DFT results

compound & space group & method & shear modulus [GPa] & Young's modulus [GPa] & Poisson ratio & density [g/cm³] & hydrostatic bulk modulus [GPa] & universal anisotropy index \\
\hline
intermetallic Sc$_{2}$Fe$_{3}$Co & R$\bar{3}$m, No. 166 & DFT-r2SCAN & 75.9 & 190 & 0.25 & 6.05 & 127 & 0.19 \\
Ba2GaSbS5 & Pnma & r2SCAN+rVV10 & 19.8 & 49.7 & 0.26 & 4.31 & 33.6 & 0.58 \\
intermetallic Zr$_{3}$Pd$_{12}$In & P4/mmm, No. 123 & DFT-r2SCAN & 81.2 & 211 & 0.30 & 10.8 & 178 & 0.25 \\
CuAlTeSe & Cc & DFT-r2SCAN & 29.3 & 76.1 & 0.30 & 5.06 & 62.9 & 0.73 \\